HSE gives the Mn_Ga defect in wurtzite GaN (charge q = 0, 2S = 4) (remark: from a small supercell, whose images affect the defect strongly) a distance from Mn to N (the 2 nearest N) of 1.97 Å, a stretching force constant between Mn and N (the 2 nearest N) of 5.5 eV/Å², a distance from Mn to N (the 3rd nearest N) of 1.97 Å, a stretching force constant between Mn and N (the 3rd nearest N) of 4.8 eV/Å², a distance from Mn to N (the 4th nearest N) of 1.99 Å and a stretching force constant between Mn and N (the 4th nearest N) of 4.0 eV/Å².